Simulation summary

| crystal | space group | case | method | remark | result |
|---|---|---|---|---|---|
| α-cristobalite SiO2(101) with an F coverage of 4.9 nm⁻² | - | etch step (*O)SiF3 + *Si-F → *O-*Si + SiF4(g) (SiF4 leaving, with a neighbour's F; once the site has reacted with 2 HF), surface area of 1.63 nm² per cell | HSE06-D3(BJ)//r2SCAN+rVV10 | not checked against measurements | reaction energy excluding product desorption 2.61 eV |
| aluminum antimonide (AlSb) | F-43m | substitutional Ti impurity at the Al site, Δμi = 0 for all elements, relative to the elemental phases | r2SCAN+rVV10 with HSE06 band edges | not checked against measurements | E_form (EF at midgap) 1.00 eV; thermodynamically stable charge state at EF = E_VBM + Eg/2 0.00 e |